First-principles data

rev-vdW-DF2 predicts that the transition-state structure for Cl diffusing into Al₃Ti(110) (Al termination) (1.4 Cl atoms/nm², between its most stable site on the surface and that 2.15 to 5 Å deep) (remark: the saddle leads to a state with a displaced host atom) has a Cl height above the topmost atoms of the clean surface of -5.05 angstrom, a distance from the chlorine atom to its nearest aluminum neighbor of 2.13 angstrom, a distance from the chlorine atom to its nearest titanium neighbor of 2.29 angstrom and a Bader charge on Cl of -1.40 e.
rev-vdW-DF2 gives the transition state for diffusion of Cl into the Sc-terminated ScSi(010) surface (axes c < a < b, 1.7 Cl atoms/nm², between its most stable site on the surface and that 2.15 to 4.3 Å deep) (remark: the saddle leads to a state with a displaced host atom) a Cl height above the topmost atoms of the clean surface of -0.65 angstrom, a distance from the chlorine atom to its nearest silicon neighbor of 2.49 angstrom, a distance from the chlorine atom to its nearest scandium neighbor of 2.57 angstrom and a Bader charge on Cl of -0.94 e.